crystal	case	theory	remark	result
reaction between H3PO4 and Si(OH)2(CH2Cl)(OSiH3) in aqueous solution giving Si(OH)2(CH2Cl)(OP(O)(OH)2) and SiH3(OH)	un-ionized molecules at 1 M in pure water, without explicit solvation	ωB97M-V/SMD//B3LYP-D4	checked against only a few measurements	ΔG_rxn at 25 °C 10.9 kJ mol⁻¹; electronic energy change of the reaction 7.5 kJ mol⁻¹
aqueous reaction H3PO4 + Y(OH)2(OSi(OH)3)(H2O) → Y(OH)2(OP(O)(OH)2)(H2O) + Si(OH)4	un-ionized molecules at 1 M in pure water, without explicit solvation	r²SCAN-D4/SMD//B3LYP-D4	checked against only a few measurements	ΔG_rxn at 25 °C -51.4 kJ mol⁻¹
aq. reaction producing SiF(OH)3 + H2 from H2O + SiHF(OH)2	un-ionized molecules at 1 M in pure water, without explicit solvation	ωB97M-V/SMD//B3LYP-D4	checked against only a few measurements	ΔG_rxn at 25 °C -86.7 kJ mol⁻¹; electronic energy change of the reaction -73.9 kJ mol⁻¹
the aqueous reaction HCl + In(OH)2(AsH2)(H2O) → AsH3 + InCl(OH)2(H2O)	undissociated molecules at 1 mol/L in pure water, no explicit solvent	DLPNO-CCSD(T)/CBS//B3LYP-D4 plus ωB97M-V/SMD solvation	checked against only a few measurements	ΔG_rxn at 25 °C -48.8 kJ mol⁻¹